rev-vdW-DF2 predicts that the reaction MoHCp(CO)3* → MoH(cyclo[CCHCHCHCH])(CO)3* + H* on Mo(110) precovered with 11.4 O per nm² (1.75 nm² cell) (remark: the layer has a lower arrangement that the search missed; the barrier may be far too high, as the path may not begin at the reactant's lowest pose) has a transition-state C–H bond length for the bond being broken of 1.62 Å, a magnitude of the imaginary frequency at the transition state in the rigid-slab approximation of 856 cm-1, a total net Bader charge of the adsorbed species in the TS geometry of -1.28 e and a zero-point vibrational energy correction to the forward reaction barrier of -0.16 eV.
rev-vdW-DF2 gives the reaction cyclo[CCCH2CHCCHCH2CH]* → cyclo[CCCHCH2CHCCHCH]* + H* on Pt(111) a transition-state C–H bond length for the bond being broken of 1.35 Å, a magnitude of the imaginary frequency at the transition state in the rigid-slab approximation of 662 cm-1, a total net Bader charge of the adsorbed species in the TS geometry of -0.06 e and a zero-point vibrational energy correction to the forward reaction barrier of -0.18 eV.